DFT results

Within r²SCAN, a (11-20)-oriented surface of molybdenum cobalt nickel silicide Mo3Co2NiSi3 in P3m1 (thickness t = 7.6 Å) is found to have a specific surface energy of 2.15 J/m2.

Within GGA-PBEsol, the tantalum nickel aluminum germanide Ta2Ni4AlGe5 in I4/mmm (remark: doubtful: the cell and its end members may not have kept one structure) is found to have an alloy formation enthalpy from the P4/mmm parent compounds TaNi2Al3 and TaNi2Ge3 of -17.65 meV atom⁻¹.

RhClI2 in C2/m was studied in HSE06+D3, where its calculated smallest direct gap equals 2.223 eV and its directional harmonic mean hole mass ⟨1/mh*⟩⁻¹ equals 1.184 m_e.

the SrAu2SiSe4 (010) surface in I222 (thickness t = 7.7 Å) was studied in HISS, where its calculated smallest direct gap equals 2.798 eV.

Within GGA-PBEsol, a neutral Zn-on-Pd antisite in FeRhPdZn in F-43m (32-atom cell, from the pure elements) is found to have an E_form of 0.64 eV.

YPdAs in Pnma was studied in PET-OMAD-S (machine-learned potential), where its lowest zone-center optical phonon frequency (negative if imaginary) equals 75.27 1/cm.

Within HSE, a (100)-oriented surface of bismuth copper oxide Bi2CuO4 in I4/mmm (thickness t = 5.9 Å) is found to have a near-Fermi-level density of states (DOS, window half-width ≈ 0.2 eV) of 0.060 states/eV per atom.

Within SCAN+rVV10, Sc2ZrIn in I-4m2 (remark: doubtful: it includes the strain energy of another functional's geometry) is found to have an E_form of -0.34 eV per atom.

Within r²SCAN, a neutral Cr monovacancy (V(Cr)) in CrRh2Sn intermetallic in I4/mmm (supercell size: 32 atoms) (remark: doubtful: the average over energy may be far from the value at the Fermi level itself, and can even change the other way) is found to have a near-Fermi-level density of states (DOS, window half-width ≈ 0.4 eV) of 0.553 states/eV per atom.

Within PET-OMat-S+D3(BJ) (machine-learned potential), CdHg6SeS6 in Imm2 is found to have a Debye temperature from elastic constants of 167.6 K.

Within GGA-PBEsol, MgCu2SiS2Se2 in Fmm2 is found to have an E_form of -0.63 eV per atom.

Ni2InSnBi2 in P42/mcm was studied in r2SCAN+rVV10, where its V/N equals 21.7 A^3/atom.

A (110)-oriented surface of V2Pd3 intermetallic in Cmcm (thickness t = 8.9 Å) was studied in r2SCAN+rVV10, where its near-Fermi-level density of states (DOS, window half-width ≈ 0.2 eV) equals 1.094 states/eV per atom.

A (11-20)-oriented surface of cobalt oxide CoO in P63mc (thickness t = 8.6 Å) was studied in BEEF-vdW (remark: not the ground state), where its calculated Eg equals 0.00 eV.

Ru6CuIr2Co6 in Cm was studied in GAM (remark: not the ground state), where its magnetization M equals 0.82 μB per atom.

The (100) surface of HfNb5C4 in C2/m (19.9 Å film) was studied in HSE, where its near-Fermi-level density of states (DOS, window half-width ≈ 0.2 eV) equals 0.348 states/eV per atom.